We ran r²SCAN+rVV10 on oxygen in an interstitial position (O$_{i}$) in BiDySbAsSe$_6$ (#11) (remark: 4f moments left out) and found that its change in total magnetization of the cell upon insertion of one O atom is 0.00 μB.